Relaxed structures from a DFT study of an O vacancy near the interface of SiO2 on 4H-SiC(1-100)

They can include metastable forms and reference structures, such as a clean host or a free molecule. Learned potentials proposed many of the starting structures, and made any amorphous part.

A periodic cell (C80H4O68Si112), relaxed in r2SCAN:
264
Lattice="12.3112 0 0 0 10.0772 0 -0.1149 0.7693 25.09" pbc="T T T"
Si 7.625 5.169 0.185
Si 4.536 5.284 0.18
C 7.76 7.074 0.201
C 1.492 7.184 0.243
C 4.607 7.197 0.154
H 3.039 10.035 0.175
Si 1.485 5.294 0.317
Si 10.751 5.148 0.35
C 10.742 7.04 0.375
Si 6.097 2.698 1.141
Si 3.033 2.787 1.135
C 9.153 4.546 1.128
C 6.079 4.582 1.056
Si 3.059 7.768 1.131
Si 6.162 7.779 1.054
Si 9.184 2.702 1.224
Si 12.296 2.654 1.155
C 12.302 4.54 1.173
C 3.042 4.681 1.19
Si 9.211 7.764 1.197
Si 12.282 7.764 1.184
C 3.044 9.637 1.199
C 12.234 9.643 1.192
C 6.166 9.661 1.16
C 9.19 9.659 1.177
Si 1.498 0.2 2.039
Si 4.593 0.209 2.026
C 1.528 2.092 2.03
C 4.556 2.108 2.015
Si 7.663 0.196 2.09
Si 10.721 0.191 2.092
C 7.633 2.092 2.07
C 10.742 2.086 2.068
Si 6.109 5.224 2.878
Si 9.175 5.218 2.915
Si 12.281 5.207 2.946
C 3.054 7.146 2.92
C 6.144 7.124 2.853
C 9.2 7.115 2.947
C 12.282 7.108 2.943
Si 3.05 5.258 2.951
Si 1.511 2.713 3.813
Si 4.572 2.718 3.807
Si 7.648 2.713 3.831
Si 10.737 2.709 3.83
C 1.514 4.602 3.831
C 4.59 4.609 3.818
C 7.639 4.601 3.804
C 10.721 4.597 3.812
Si 7.656 7.743 3.811
Si 10.74 7.738 3.832
Si 1.511 7.755 3.821
Si 4.601 7.76 3.788
C 1.496 9.642 3.818
C 4.593 9.648 3.809
C 7.662 9.631 3.847
C 10.729 9.627 3.849
Si 3.042 0.192 4.699
Si 6.121 0.195 4.715
Si 9.197 0.189 4.732
Si 12.273 0.192 4.715
C 3.04 2.088 4.699
C 6.112 2.09 4.703
C 9.196 2.087 4.716
C 12.276 2.087 4.703
Si 1.507 5.233 5.598
Si 4.591 5.235 5.602
Si 7.647 5.234 5.588
Si 10.726 5.233 5.591
C 1.505 7.128 5.601
C 4.591 7.132 5.58
C 7.652 7.126 5.588
C 10.731 7.123 5.604
Si 3.033 2.714 6.469
Si 6.122 2.715 6.475
Si 9.199 2.713 6.49
Si 12.268 2.713 6.475
C 3.045 4.604 6.493
C 6.126 4.603 6.502
C 9.184 4.603 6.479
C 12.273 4.602 6.462
Si 3.047 7.75 6.484
Si 6.123 7.752 6.485
Si 9.188 7.751 6.485
Si 12.268 7.752 6.487
C 3.036 9.639 6.479
C 6.124 9.642 6.489
C 9.199 9.639 6.503
C 12.268 9.638 6.489
C 4.577 2.087 7.327
C 1.484 2.088 7.352
C 7.664 2.095 7.373
C 10.739 2.089 7.389
Si 1.491 10.27 7.369
Si 4.577 10.269 7.356
Si 7.665 10.274 7.383
Si 10.738 10.274 7.39
Si -0.035 5.235 8.229
Si 3.041 5.23 8.281
Si 6.128 5.234 8.293
Si 9.185 5.237 8.257
C 3.04 7.126 8.273
C 6.126 7.127 8.263
C 9.182 7.129 8.259
C 12.252 7.129 8.262
Si 1.472 2.71 9.121
Si 4.571 2.719 9.077
Si 7.668 2.728 9.148
C 1.476 4.599 9.146
C 10.745 4.595 9.086
Si 1.479 7.748 9.144
C 1.479 9.635 9.147
C 4.577 9.626 9.124
Si 10.741 2.708 9.177
C 4.588 4.606 9.176
C 7.676 4.616 9.214
Si 4.595 7.742 9.155
Si 7.656 7.75 9.169
Si 10.704 7.768 9.154
C 7.673 9.642 9.158
C 10.735 9.655 9.174
C 3.031 2.063 9.909
C 6.099 2.075 9.935
Si 3.033 10.245 9.998
Si 6.114 10.267 9.991
C -0.028 2.092 10.106
C 9.189 2.111 10.072
Si -0.039 10.268 10.086
Si 9.202 10.295 10.07
Si 10.74 5.242 10.809
Si 1.462 5.237 10.937
C 1.457 7.128 10.918
C 4.614 7.128 10.949
C 10.666 7.15 10.934
Si 4.568 5.235 10.994
Si 7.678 5.26 11.035
C 7.643 7.149 10.967
Si 3.011 2.731 11.609
Si 6.053 2.661 11.667
Si 3.034 7.718 11.749
C 2.998 4.606 11.791
C 9.314 4.621 11.825
Si 12.219 7.743 11.803
Si 6.13 7.813 11.846
C 3.028 9.579 11.766
C 6.125 9.68 11.759
Si 9.206 2.737 11.871
Si -0.036 2.756 11.916
C 6.122 4.561 11.879
C 12.216 4.634 11.85
Si 9.139 7.828 11.877
C -0.042 9.618 11.898
C 9.197 9.712 11.863
C 4.503 2.027 12.526
Si 4.559 10.241 12.61
C 1.602 2.073 12.655
C 10.733 2.087 12.749
C 7.556 2.176 12.665
Si 1.55 10.235 12.699
Si 7.614 10.357 12.703
Si 10.747 10.294 12.807
O 9.83 5.123 13.12
O 3.062 7.007 13.223
O 11.998 7.014 13.274
Si 11.466 5.455 13.375
O 6.302 7.512 13.483
O 8.893 7.548 13.504
Si 2.646 5.442 13.616
Si 6.187 4.298 13.72
H 10.709 2.455 13.784
O 2.166 2.596 13.938
O 7.159 2.937 13.87
H 4.583 9.8 14.021
Si 3.832 2.667 14.086
O 4.567 4.16 14.198
O 1.732 9.738 14.233
O 7.563 9.719 14.207
Si 7.593 8.084 14.351
O 10.813 9.828 14.379
O 11.668 5.042 14.905
O 6.734 5.208 14.922
O 4.147 1.989 15.498
Si 1.771 8.996 15.669
O 2.807 7.741 15.753
O 7.632 7.811 15.949
O 0.245 8.506 15.944
Si 11.198 9.4 15.898
Si 11.41 4.663 16.441
Si 6.141 5.175 16.442
O 11.073 3.081 16.506
O 5.068 6.388 16.524
O 9.959 8.663 16.595
O 11.544 0.593 16.821
O 2.284 10.083 16.772
Si 4.219 2.806 16.902
O 5.522 3.742 16.898
Si 3.981 7.52 16.862
O 2.992 3.848 17.084
O 10.145 5.442 17.066
O 4.63 9.015 17.122
Si 8.515 8.345 17.244
O 0.48 4.914 17.277
O 7.42 5.255 17.373
Si 11.75 2.004 17.504
O 0.994 2.386 17.741
Si 3.594 10.144 17.74
O 4.197 1.563 17.947
Si 1.593 3.89 17.883
Si 8.845 5.527 18.036
O 7.792 9.633 17.97
O 3.227 7.11 18.241
O 8.719 7.141 18.349
O 11.082 2.116 18.962
O 8.977 4.361 19.176
O 3.19 9.601 19.216
O 1.91 4.269 19.418
Si 8.046 10.201 19.504
Si 3.341 8.021 19.58
O 9.621 9.787 19.617
O 7.927 1.787 19.785
O 4.835 7.778 20.138
Si 8.605 3.243 20.33
O 11.708 8.134 20.354
O 2.107 7.613 20.512
O 7.036 9.316 20.478
Si 11.317 2.139 20.564
Si 10.693 9.359 20.748
Si 1.252 4.312 20.892
O 0.236 3.062 21.042
O 0.431 5.713 21.048
O 9.938 2.771 21.128
Si 0.627 7.325 21.083
Si 6.124 8.07 21.068
O 11.566 10.694 21.07
O 6.945 6.675 21.239
O 7.81 4.178 21.433
O 9.679 8.973 21.938
O 2.472 4.125 21.968
Si 7.812 5.645 22.162
O 9.25 6.426 22.354
O 5.491 8.344 22.526
O 0.612 7.875 22.591
Si 9.376 7.895 23.069
O 2.932 8.961 23.114
Si 2.762 4.503 23.509
Si 1.402 8.786 23.648
Si 4.471 8.929 23.611
O 7.314 5.467 23.71
O 0.763 10.299 23.684
O 4.96 10.497 23.738
O 4.109 5.418 23.762
O 7.64 0.904 23.857
O 10.489 0.876 23.888
O 1.471 5.417 23.911
O 7.996 8.245 23.898
H 10.693 5.499 24.031
O 10.65 8.136 24.049
Si 11.98 1.038 24.562
Si 6.165 1.122 24.555
Si 9.064 1.211 24.598
O 2.872 3.256 24.582
O 5.954 2.732 24.75
O -0.092 2.658 24.764
O 9.073 2.833 24.812

A periodic cell (C80H4O68Si112), relaxed in r2SCAN:
264
Lattice="12.3112 0 0 0 10.0772 0 -0.1149 0.7693 25.09" pbc="T T T"
Si 7.627 5.166 0.175
Si 4.533 5.284 0.181
C 7.761 7.072 0.198
C 1.491 7.187 0.242
C 4.606 7.197 0.155
H 3.036 10.035 0.176
Si 10.751 5.148 0.35
Si 1.482 5.297 0.32
C 10.743 7.04 0.373
Si 6.097 2.696 1.139
Si 3.03 2.786 1.138
C 9.153 4.545 1.126
C 6.08 4.581 1.05
Si 3.057 7.769 1.132
Si 6.164 7.777 1.053
Si 9.184 2.702 1.225
Si 12.296 2.656 1.161
C 12.301 4.541 1.177
C 3.037 4.681 1.191
Si 9.212 7.762 1.196
Si 12.281 7.766 1.185
C 3.043 9.637 1.2
C 12.233 9.644 1.194
C 6.168 9.66 1.16
C 9.191 9.657 1.178
Si 1.498 0.2 2.043
Si 4.593 0.209 2.024
C 1.527 2.092 2.036
C 4.555 2.107 2.011
Si 7.664 0.195 2.091
Si 10.721 0.191 2.096
C 7.633 2.091 2.069
C 10.742 2.086 2.072
Si 6.112 5.223 2.874
Si 9.177 5.217 2.914
C 3.052 7.145 2.921
C 6.147 7.122 2.853
C 9.203 7.114 2.947
C 12.282 7.108 2.945
Si 12.28 5.206 2.95
Si 3.045 5.257 2.952
Si 1.509 2.712 3.819
Si 4.571 2.715 3.802
Si 7.648 2.711 3.83
Si 10.737 2.709 3.834
C 1.508 4.602 3.842
C 4.586 4.606 3.805
C 7.642 4.6 3.803
C 10.722 4.596 3.815
Si 7.661 7.741 3.814
Si 10.742 7.738 3.837
Si 1.51 7.753 3.825
Si 4.602 7.758 3.784
C 1.496 9.641 3.822
C 4.593 9.646 3.805
C 7.665 9.629 3.848
C 10.731 9.627 3.854
Si 3.045 0.19 4.699
Si 6.121 0.193 4.711
Si 9.198 0.187 4.737
Si 12.275 0.19 4.722
C 3.042 2.086 4.699
C 6.11 2.086 4.696
C 9.195 2.085 4.719
C 12.276 2.087 4.71
Si 1.499 5.232 5.616
Si 4.586 5.233 5.582
Si 7.652 5.232 5.589
Si 10.727 5.23 5.595
C 1.505 7.126 5.608
C 4.594 7.13 5.572
C 7.661 7.124 5.593
C 10.736 7.121 5.609
Si 3.037 2.711 6.47
Si 6.117 2.711 6.465
Si 9.199 2.711 6.495
Si 12.266 2.712 6.482
C 3.049 4.601 6.488
C 6.114 4.598 6.47
C 9.196 4.601 6.486
C 12.257 4.601 6.492
Si 3.054 7.748 6.48
Si 9.2 7.749 6.496
Si 12.27 7.748 6.5
Si 6.126 7.751 6.478
C 3.041 9.636 6.478
C 6.124 9.638 6.484
C 9.203 9.637 6.508
C 12.271 9.635 6.497
C 4.579 2.084 7.332
C 1.488 2.083 7.351
C 7.654 2.087 7.362
C 10.739 2.093 7.396
Si 1.498 10.267 7.372
Si 4.581 10.265 7.359
Si 7.662 10.27 7.378
Si 10.742 10.271 7.399
Si 6.112 5.231 8.242
Si 3.049 5.228 8.273
Si 9.199 5.234 8.27
Si 12.247 5.231 8.275
C 3.055 7.123 8.265
C 6.133 7.124 8.252
C 9.201 7.127 8.276
C 12.26 7.124 8.283
Si 1.476 2.699 9.117
Si 4.58 2.714 9.086
Si 7.649 2.715 9.133
C 1.48 4.589 9.119
C 7.646 4.602 9.106
Si 1.504 7.749 9.14
C 4.585 9.621 9.127
Si 10.738 2.72 9.185
C 4.596 4.603 9.175
C 10.718 4.612 9.219
Si 4.609 7.737 9.152
Si 7.664 7.756 9.16
Si 10.723 7.751 9.194
C 1.492 9.635 9.151
C 7.668 9.641 9.153
C 10.745 9.64 9.181
C 3.037 2.052 9.913
C 6.091 2.078 9.972
C 9.184 2.087 10.028
Si 3.048 10.235 10.01
Si 6.114 10.272 10.005
C -0.029 2.096 10.094
Si -0.032 10.271 10.084
Si 9.206 10.28 10.054
Si 1.478 5.233 10.872
Si 7.636 5.245 10.853
C 1.508 7.131 10.903
C 4.645 7.122 10.949
C 7.667 7.145 10.947
Si 4.625 5.228 11.002
Si 10.719 5.262 11.042
C 10.71 7.154 11.013
Si 3.008 2.712 11.608
Si 6.04 2.687 11.727
C 3.006 4.593 11.73
Si 9.194 2.694 11.801
C 9.111 4.572 11.79
Si 3.08 7.71 11.775
Si -0.02 7.761 11.816
Si 6.156 7.815 11.843
C 3.061 9.585 11.796
C 6.118 9.693 11.777
C 9.211 9.7 11.846
Si -0.032 2.752 11.9
C -0.026 4.64 11.902
C 6.193 4.557 11.858
Si 9.169 7.823 11.883
C -0.026 9.627 11.887
C 1.575 2.053 12.638
C 4.473 2.132 12.623
C 7.584 2.124 12.637
C 10.723 2.094 12.712
Si 1.557 10.227 12.697
Si 4.569 10.304 12.672
Si 7.636 10.338 12.681
Si 10.756 10.297 12.795
O 8.681 4.951 13.166
O 3.165 6.946 13.236
O 0.035 7.09 13.314
Si 2.735 5.366 13.435
Si 7.132 4.449 13.515
O 6.373 7.509 13.472
O 8.97 7.569 13.516
Si 0.36 5.49 13.57
H 10.678 2.494 13.735
O 2.019 2.6 13.937
O 7.298 2.842 13.893
Si 3.667 2.849 14.141
H 4.607 9.838 14.074
O 1.738 9.721 14.229
O 7.606 9.73 14.199
Si 7.651 8.1 14.339
O 3.74 4.482 14.4
O 10.836 9.835 14.37
O 11.748 5.048 14.831
O 6.529 5.116 14.819
O 4.149 2.129 15.479
Si 1.78 8.977 15.662
O 2.803 7.702 15.752
O 7.657 7.807 15.928
Si 11.211 9.408 15.893
O 0.253 8.501 15.955
Si 11.482 4.678 16.38
Si 6.14 5.137 16.38
O 11.135 3.097 16.454
O 5.11 6.38 16.538
O 9.97 8.683 16.6
O 2.309 10.075 16.745
O 11.57 0.605 16.806
Si 4.243 2.827 16.935
Si 3.998 7.492 16.853
O 5.553 3.747 16.969
O 10.222 5.45 17.025
O 7.535 5.216 17.14
O 4.641 8.99 17.1
O 3.034 3.868 17.182
O 0.544 4.929 17.231
Si 8.523 8.335 17.231
Si 11.775 2.02 17.48
O 1.016 2.399 17.749
Si 3.614 10.124 17.719
O 4.233 1.535 17.915
Si 1.609 3.902 17.914
Si 8.879 5.503 17.943
O 7.783 9.61 17.961
O 3.239 7.091 18.233
O 8.715 7.102 18.305
O 11.089 2.141 18.931
O 8.945 4.344 19.099
O 3.195 9.588 19.192
O 1.871 4.299 19.447
Si 8.029 10.198 19.489
Si 3.334 8.009 19.569
O 9.604 9.787 19.61
O 7.907 1.786 19.752
O 4.821 7.772 20.147
Si 8.586 3.249 20.28
O 11.694 8.141 20.352
Si 11.302 2.15 20.538
O 2.088 7.609 20.49
O 7.019 9.321 20.468
Si 10.679 9.367 20.74
Si 1.22 4.323 20.92
O 11.551 10.706 21.045
O 9.916 2.779 21.082
O 0.208 3.071 21.052
O 0.404 5.725 21.08
Si 0.613 7.335 21.083
Si 6.115 8.073 21.066
O 6.943 6.684 21.234
O 7.81 4.197 21.388
O 9.674 8.985 21.94
O 2.451 4.121 21.979
Si 7.815 5.65 22.145
O 9.252 6.434 22.342
O 5.491 8.347 22.528
O 0.611 7.896 22.585
Si 9.376 7.899 23.065
O 2.933 8.964 23.114
Si 2.753 4.504 23.516
Si 1.403 8.794 23.65
Si 4.471 8.931 23.614
O 7.325 5.462 23.697
O 0.767 10.309 23.687
O 4.96 10.498 23.739
O 4.102 5.417 23.764
O 7.642 0.903 23.858
O 10.492 0.877 23.888
O 1.464 5.421 23.914
O 7.997 8.246 23.896
H 10.696 5.5 24.03
O 10.65 8.136 24.046
Si 11.981 1.043 24.566
Si 6.167 1.121 24.556
Si 9.066 1.21 24.6
O 2.865 3.256 24.585
O 5.956 2.731 24.748
O -0.093 2.662 24.768
O 9.075 2.832 24.813

A periodic cell (C80H4O68Si112, charge +1, net moment 1 μB), relaxed in r2SCAN:
264
Lattice="12.3112 0 0 0 10.0772 0 -0.1149 0.7693 25.09" pbc="T T T"
Si 7.625 5.149 0.16
Si 4.533 5.281 0.174
C 7.784 7.059 0.169
C 1.491 7.188 0.239
C 4.617 7.195 0.152
H 3.039 10.037 0.172
Si 10.746 5.13 0.338
Si 1.484 5.297 0.314
C 10.741 7.027 0.35
C 6.082 4.581 1.048
Si 6.097 2.695 1.136
Si 3.031 2.788 1.132
C 9.152 4.543 1.123
Si 3.059 7.772 1.134
Si 6.162 7.784 1.067
Si 9.184 2.697 1.224
Si 12.296 2.656 1.156
C 12.301 4.544 1.173
C 3.039 4.683 1.189
Si 9.212 7.782 1.214
Si 12.288 7.777 1.189
C 3.046 9.639 1.196
C 12.234 9.648 1.19
C 6.174 9.661 1.157
C 9.195 9.661 1.175
Si 1.501 0.204 2.042
Si 4.594 0.211 2.024
C 1.528 2.096 2.033
C 4.556 2.108 2.008
Si 7.664 0.199 2.094
Si 10.726 0.197 2.098
C 7.634 2.092 2.069
C 10.743 2.089 2.071
Si 6.112 5.222 2.872
Si 9.177 5.216 2.911
Si 12.278 5.208 2.947
Si 3.045 5.258 2.949
C 3.054 7.147 2.919
C 6.152 7.123 2.853
C 9.204 7.114 2.941
C 12.279 7.109 2.939
Si 1.51 2.715 3.817
Si 4.572 2.717 3.801
Si 7.649 2.713 3.832
Si 10.737 2.711 3.835
C 1.508 4.605 3.839
C 4.588 4.609 3.803
C 7.643 4.602 3.802
C 10.722 4.599 3.813
Si 7.659 7.747 3.823
Si 10.745 7.744 3.844
Si 1.511 7.757 3.827
Si 4.6 7.762 3.788
C 1.498 9.643 3.82
C 4.596 9.649 3.803
C 7.668 9.632 3.848
C 10.732 9.63 3.853
Si 3.045 0.193 4.7
Si 6.121 0.197 4.715
Si 9.2 0.191 4.741
Si 12.277 0.194 4.725
C 3.043 2.089 4.697
C 6.111 2.089 4.696
C 9.196 2.088 4.72
C 12.277 2.09 4.708
Si 1.498 5.234 5.615
Si 4.586 5.235 5.582
Si 7.653 5.234 5.591
Si 10.726 5.232 5.596
C 1.504 7.129 5.605
C 4.595 7.132 5.571
C 7.662 7.126 5.594
C 10.736 7.123 5.608
Si 3.037 2.713 6.47
Si 6.117 2.713 6.467
Si 9.199 2.714 6.497
Si 12.266 2.715 6.484
C 3.049 4.604 6.486
C 6.114 4.601 6.47
C 9.197 4.603 6.487
C 12.257 4.603 6.492
Si 3.054 7.751 6.482
Si 6.125 7.755 6.482
Si 9.2 7.752 6.502
Si 12.271 7.751 6.504
C 3.042 9.639 6.477
C 6.125 9.641 6.484
C 9.204 9.64 6.509
C 12.272 9.638 6.497
C 4.58 2.087 7.332
C 1.489 2.085 7.35
C 7.654 2.089 7.362
C 10.74 2.095 7.397
Si 1.499 10.27 7.375
Si 4.58 10.268 7.362
Si 7.662 10.273 7.382
Si 10.742 10.273 7.404
Si 6.112 5.234 8.244
Si 3.049 5.231 8.273
Si 9.199 5.237 8.273
Si 12.247 5.234 8.276
C 3.055 7.125 8.264
C 6.134 7.126 8.252
C 9.201 7.129 8.278
C 12.26 7.126 8.283
Si 1.475 2.702 9.119
Si 4.579 2.717 9.088
Si 7.649 2.717 9.135
C 1.481 4.591 9.12
C 7.647 4.604 9.108
Si 1.503 7.752 9.142
C 4.586 9.624 9.128
Si 10.738 2.722 9.187
C 4.596 4.606 9.175
C 10.718 4.614 9.221
Si 4.608 7.74 9.155
Si 7.664 7.759 9.163
Si 10.724 7.754 9.197
C 1.493 9.637 9.151
C 7.668 9.644 9.155
C 10.746 9.642 9.182
C 3.037 2.054 9.915
C 6.092 2.08 9.974
C 9.184 2.089 10.029
Si 3.047 10.237 10.014
Si 6.114 10.274 10.008
C -0.028 2.097 10.095
Si -0.032 10.272 10.088
Si 9.207 10.282 10.058
Si 1.477 5.236 10.874
Si 7.636 5.249 10.855
C 1.508 7.133 10.903
C 4.645 7.125 10.95
C 7.667 7.147 10.947
Si 4.624 5.231 11.004
Si 10.719 5.265 11.044
C 10.71 7.155 11.014
Si 3.008 2.715 11.611
Si 6.037 2.69 11.728
C 3.006 4.595 11.731
Si 9.196 2.695 11.802
C 9.109 4.573 11.797
Si 3.079 7.713 11.777
Si -0.021 7.762 11.819
Si 6.156 7.817 11.847
C 3.061 9.588 11.797
C 6.118 9.696 11.779
C 9.211 9.702 11.848
Si -0.033 2.754 11.902
C -0.025 4.641 11.903
C 6.194 4.558 11.859
Si 9.168 7.825 11.886
C -0.025 9.628 11.889
C 1.577 2.053 12.645
C 4.473 2.135 12.626
C 7.584 2.125 12.643
C 10.723 2.093 12.715
Si 1.555 10.225 12.705
Si 4.568 10.306 12.678
Si 7.637 10.336 12.687
Si 10.756 10.296 12.801
O 8.681 4.951 13.169
O 3.165 6.947 13.236
O 0.035 7.09 13.315
Si 2.735 5.369 13.44
Si 7.129 4.455 13.52
O 6.373 7.507 13.471
O 8.969 7.567 13.516
Si 0.355 5.491 13.575
H 10.677 2.494 13.738
O 2.019 2.599 13.939
O 7.303 2.842 13.891
Si 3.667 2.85 14.149
H 4.608 9.839 14.078
O 1.741 9.713 14.231
O 7.605 9.727 14.201
Si 7.65 8.096 14.343
O 3.738 4.484 14.401
O 10.837 9.831 14.372
O 11.738 5.045 14.827
O 6.517 5.114 14.82
O 4.151 2.127 15.482
Si 1.78 8.97 15.668
O 2.803 7.694 15.757
O 7.654 7.798 15.928
Si 11.211 9.403 15.897
O 0.252 8.495 15.955
Si 11.483 4.675 16.379
Si 6.14 5.132 16.387
O 11.135 3.094 16.452
O 5.109 6.372 16.552
O 9.967 8.678 16.598
O 2.309 10.07 16.746
O 11.569 0.6 16.808
Si 4.247 2.821 16.942
Si 3.995 7.484 16.863
O 5.559 3.738 16.973
O 10.229 5.45 17.031
O 7.543 5.21 17.13
O 4.638 8.982 17.111
O 3.04 3.866 17.188
O 0.551 4.928 17.217
Si 8.521 8.328 17.23
Si 11.776 2.018 17.477
O 1.017 2.398 17.745
Si 3.612 10.119 17.724
O 4.234 1.527 17.919
Si 1.61 3.901 17.909
Si 8.881 5.499 17.941
O 7.778 9.604 17.956
O 3.232 7.085 18.243
O 8.712 7.097 18.306
O 11.089 2.14 18.928
O 8.943 4.34 19.098
O 3.186 9.585 19.197
O 1.859 4.303 19.444
Si 8.025 10.195 19.478
Si 3.325 8.008 19.574
O 9.601 9.783 19.605
O 7.902 1.779 19.743
O 4.81 7.771 20.162
Si 8.584 3.238 20.269
O 11.691 8.136 20.35
Si 11.3 2.149 20.534
O 2.084 7.609 20.506
O 7.021 9.316 20.465
Si 10.682 9.368 20.726
Si 1.214 4.321 20.916
O 11.55 10.703 21.044
O 9.91 2.771 21.08
O 0.203 3.068 21.058
O 0.398 5.722 21.092
Si 0.607 7.331 21.085
Si 6.114 8.072 21.059
O 6.944 6.682 21.23
O 7.801 4.182 21.381
O 9.679 8.983 21.935
O 2.45 4.118 21.974
Si 7.805 5.633 22.128
O 9.247 6.419 22.337
O 5.515 8.347 22.535
O 0.59 7.899 22.593
Si 9.37 7.885 23.033
O 2.938 8.95 23.111
Si 2.753 4.502 23.506
Si 1.407 8.794 23.64
Si 4.479 8.93 23.604
O 7.321 5.454 23.686
O 0.776 10.31 23.688
O 4.957 10.499 23.74
O 4.103 5.417 23.76
O 7.644 0.897 23.855
O 10.496 0.875 23.886
O 1.467 5.422 23.91
O 8.008 8.248 23.906
H 10.695 5.492 24.015
O 10.615 8.146 24.061
Si 6.168 1.122 24.547
Si 11.986 1.047 24.557
Si 9.069 1.212 24.589
O 2.866 3.257 24.582
O 5.96 2.731 24.746
O -0.093 2.665 24.765
O 9.076 2.832 24.811
